Simulation summary

With SCAN, we obtain for LuPb2NbO6 (space group P4/mmm, no. 123) a computed E_gap of 0.9 eV.